First-principles data

Q: What does r2SCAN+rVV10 give for LiMgAs in P4/nmm?
A: The calculated density is 2.97 g/cm3 and the atomization energy per atom is 3.03 eV/atom.

Q: What does r2SCAN+rVV10 give for Mg2GeSiN4 in Pmn21?
A: The bulk modulus B is 176 GPa.